Simulation summary

hexagonal Co (P63/mmc, no. 194), freestanding 1.19 nm (0001) film, slab of 6 atomic layers, ordered H adlayer (9.6 atoms/nm²) on the top surface, 300 K, transport along [11-20] | RPBE on rescaled PBEsol geometries (remark: not checked against measurements; for the clean film: a lower magnetic state may have been missed) | ballistic conductance relative to the clean film along the same crystal direction 0.811